Computed values

crystal & symmetry & theory & remark & highest optical phonon frequency at Γ [1/cm] \\
\hline
La2Ti2O7 & C2/m & MACE-MPA-0 (machine-learned potential) & without LO-TO splitting & 785 \\
F6 Pd1 Ta1 & C2/m & rVV10 & without LO-TO splitting & 644 \\
ordered Cd$_{0.6}$Hg$_{0.4}$Te & Imm2 & PET-OMat-S (machine-learned potential) & without LO-TO splitting & 139 \\
Cd3ZnS3Te & P3m1 & Stillinger-Weber (force field) & without LO-TO splitting & 439 \\
HfZr2Ga2 & P4/mbm & DFT (PBEsol) & without LO-TO splitting & 264 \\
Ca2 Cu1 F8 & C2/m & DFT (PBEsol) & without LO-TO splitting & 684 \\
O5 Ti1 W1 & Cm & PET-OMat-S (machine-learned potential) & without LO-TO splitting & 825 \\
Fe1 Ta5 & P4/mmm & EAM (force field) & without LO-TO splitting & 198 \\
La3 P1 Se2 & C2/m & PET-OMat-S (machine-learned potential) & without LO-TO splitting & 254 \\
Ge6 Ti2 V1 & C222 & DFT (PBEsol) & without LO-TO splitting & 292 \\
Au1 Bi1 Se3 Sr1 & P2$_1$/m & PET-MAD-S 1.6+D3(BJ) (machine-learned potential) & without LO-TO splitting & 183 \\
Y6RuGa2 & P-62m & SevenNet-l3i5 (machine-learned potential) & without LO-TO splitting & 175 \\